DFT results

| compound | space group | method | result |
|---|---|---|---|
| Cd₂GeS₄ | #82 | r2SCAN | calculated density 4.22 g/cm³; ΔE vs. competing phases 13 meV per atom; cohesion energy 3.16 eV per atom |
| HfMnCo₄ | #216 | r2SCAN | calculated density 10.12 g/cm³; ΔE vs. competing phases -24 meV per atom; cohesion energy 5.01 eV per atom; total density of states (TDOS) at EF 1.07 per eV per atom |
| MgMo₂O₇ | #205 | r2SCAN | calculated density 3.06 g/cm³; ΔE vs. competing phases 18 meV per atom; cohesion energy 5.57 eV per atom |
| Mg₂VO₅ | #58 | r2SCAN+U | calculated density 2.79 g/cm³; ΔE vs. competing phases 117 meV per atom |